Crystal & Space group & Case & Method & Remark & Result \\
\hline
Br3 Nb1 O1 & P-421m & neutral point defect V_Br (1-fold site), 40-atom cell & vdW-DF-C09 & - & M_tot per cell 1 μB; maximum site-projected spin moment 0.405 μB \\
CaGe2O5 & P-1 & As substituting for Ge (site 3 of 3), 1 in 8 & r2SCAN & - & M_tot per cell 1 μB; maximum site-projected spin moment 0.264 μB \\
SnB2TiO6 & R-3 & Ta substituting for Ti, 1 in 4 & PBEsol & - & M_tot per cell 1 μB; maximum site-projected spin moment 0.250 μB \\
RbLiCl2 (rubidium lithium chloride) & Cmcm & point defect Se_Cl (4-fold site), 1 in 24 & PBEsol & - & M_tot per cell 1 μB; maximum site-projected spin moment 0.579 μB \\
As1 Ga2 In2 P3 & Amm2 & point defect Ti_In, 1 in 8 & rVV10 & - & M_tot per cell 0.983 μB; maximum site-projected spin moment 0.722 μB \\
CaMnF5 & C2/c & Sn substituting for Mn, 1 in 4 & r2SCAN+rVV10 & not the ground state & M_tot per cell 13 μB; maximum site-projected spin moment 3.831 μB \\
ecandrewsite (ZnTiO3) & - & point defect Ir_Zn, 1 in 14 & PBEsol & - & M_tot per cell 1 μB; maximum site-projected spin moment 0.094 μB \\
MnIr3 & I4/mmm & neutral B interstitial, 32-atom cell & HSE06 & - & M_tot per cell 0.937 μB; maximum site-projected spin moment 4.027 μB \\
MnBi2Te4 (manganese bismuth telluride) & P-1 & neutral point defect V_Bi (7-fold site), 28-atom cell & r2SCAN & not the ground state & M_tot per cell 17 μB; maximum site-projected spin moment 4.477 μB \\
Li2 Mn1 O6 Te1 & R3 & point defect Se_Te, 1 in 4 & r2SCAN & - & M_tot per cell 12 μB; maximum site-projected spin moment 2.606 μB \\
InGa5Al2As8 (indium gallium aluminum arsenide) & R3m & neutral point defect V_As (site 5 of 8), 48-atom cell & r2SCAN & doubtful & M_tot per cell 1 μB \\
Cu3N & Pm-3m & V substituting for Cu, 1 in 24 & r2SCAN & doubtful: the moment doesn't fit the electron count, so bands are partly filled on this k-mesh & M_tot per cell 2.741 μB; maximum site-projected spin moment 1.728 μB \\
Cs2AgInCl6 (cesium silver indium chloride) & I4/mmm & point defect Te_Cl, 1 in 18 & r2SCAN+D4 & - & M_tot per cell 1 μB; maximum site-projected spin moment 0.536 μB \\
ZrW2O8 (zirconium tungsten oxide) & - & point defect As_O (1-fold site) in a sheet, 1 in 24 & optPBE-vdW & - & M_tot per cell 1 μB; maximum site-projected spin moment 0.338 μB \\
As1 Au1 S4 & P-1 & neutral point defect Au_S (site 3 of 4), 36-atom cell & LDA & doubtful: the moment doesn't fit the electron count, so bands are partly filled on this k-mesh & M_tot per cell 0.591 μB; maximum site-projected spin moment 0.102 μB \\
InTe (indium telluride) & I4/mcm & point defect Gd_In (4-fold site), 1 in 16 & HSE06 & doubtful & M_tot per cell 7.236 μB; maximum site-projected spin moment 7.099 μB \\